Simulation summary

tetragonal Hf1 Mo1 Nb2 (No. 123) | PBEsol | compression modulus 170 GPa
tetragonal Al1 Hf8 (101) surface (No. 139), 7.8 Å thin film | LDA | vacuum work function 3.9 eV
tetragonal ordered Ge0.6Si0.4 (001) surface (No. 141), 13.9 Å thick hydrogen-passivated film | r2SCAN | calculated smallest valence-to-conduction band gap at the same k-point 1.078 eV
tetragonal Ag1 As1 Li2 Se4 (No. 121) | PBEsol | Debye temperature from elastic constants 160.4 K
Hf2Ag5Au3 (Amm2) | LDA | N(E) within ~0.4 eV of EF 0.472 states/eV per atom | ΔH_mix relative to HfAu4 (I4/mmm) and HfAg4 (I4/mmm) -1.890 meV/atom
monoclinic potassium tetrachloridoferrate(III) (No. 14), (001) slab, 9.7 Å thin film | HSE06 | net magnetization 0.8 μB/atom
thortveitite-type scandium digermanate (No. 12), O-site P (site 2 of 3), site fraction 1/21 | PBEsol | net spin magnetization integrated over the cell 1 μB | highest spin moment of any atom 0.358 μB
orthorhombic cesium trifluorostannate (No. 62) | PBEsol (remark: doubtful: this method may have relaxed the cell to another structure than the given one) | lowest ω_opt(Γ) (< 0 if imaginary) 14.96 1/cm
tetragonal In1 Pt9 Ti2 (No. 123) | r2SCAN | N(E) within ~0.4 eV of EF 0.393 states/eV per atom
rhombohedral Cd2 S1 Te4 Zn3 (11-20) surface (No. 160), 8.6 Å thin film | PET-OMAD-S (machine-learned potential) | surface formation energy 0.2 J/m2
Au5Cu2 (C2/c), (110) surface, 8.9 Å film | PET-OMAD-S (machine-learned potential) | surface formation energy 1.2 J/m2
monoclinic Ag1 Br12 Cu1 Pd2 (No. 12) | PBEsol+DMFT | maximum PM-phase persistent d-shell moment 0.020 μB | maximum instantaneous local moment of a d shell 0.996 μB | QP mass enhancement 1.002
MgZn2Te3 (C2221), (110) surface, 5.9 Å film | HISS | E_vac − E_VBM 6.5 eV
orthorhombic As1 Cd2 Fr4 Sb3 Zn2 (No. 44) | HSE06 | ΔHf -0.4 eV/atom
Rh3Bi2Se2 (C2/m), Cl substituting for Se, 1 in 8 | HSE06 | N(E) within ~0.4 eV of EF 0.270 states/eV per atom
Nb6FeAs2 (P31m), neutral Nb vacancy (12-fold site), 27-atom cell, from the pure elements | AM05 (remark: doubtful: it includes the strain energy of another functional's geometry) | energy of formation 2.6 eV
tetragonal ordered Mg0.75Zn0.25Au (110) surface (No. 123), 9.2 Å thin film | HSE06 | vacuum work function 4.2 eV
Rb2TeSe2 (Cc), neutral Te vacancy, 30-atom cell, from the pure elements | r2SCAN | energy of formation 1.9 eV
tetragonal Ga6 Hf1 Sc1 (No. 123), neutral Sc-on-Ga antisite (next to 8 Ga and 4 Hf), supercell size: 32 atoms | PBEsol | N(E) within ~0.4 eV of EF 0.381 states/eV per atom
orthorhombic Al1 Ca1 Pt1 (100) surface (No. 62), 3.5 Å thin film | HSEsol (remark: doubtful: it includes the strain energy of another functional's geometry) | surface formation energy 1.2 J/m2
tetragonal In1 Np2 Rh2 (100) surface (No. 127), 3.7 Å thin film | PBEsol | vacuum work function 3.1 eV
monoclinic As1 In4 N1 P2 (010) surface (No. 8), 10.1 Å thin film | r2SCAN | E_vac − E_VBM 5.2 eV
hexagonal Ag3 Mg1 Zn3 (0001) surface (No. 176), 9.0 Å thin film | PBEsol | N(E) within ~0.2 eV of EF 0.403 states/eV per atom
orthorhombic N2 S1 Ti2 (010) surface (No. 36), 11.8 Å thin film | PET-MAD-S 1.6 (machine-learned potential) | surface formation energy 1.3 J/m2